DFT results

r2SCAN+rVV10//rev-vdW-DF2 gives an adlayer of atomic Si on Al/Cu-terminated θ-CuAl2(101) (1.41 nm² cell) (remark: not checked against measurements; the surface itself rearranges; lies above a mixture of thinner and denser layers in rev-vdW-DF2) an integral formation energy per adsorbate at 6.4 nm⁻², SiH₄(g)/H₂(g) references of -0.17 eV and an integral formation energy per adsorbate at 8.5 nm⁻², SiH₄(g)/H₂(g) references of -0.05 eV.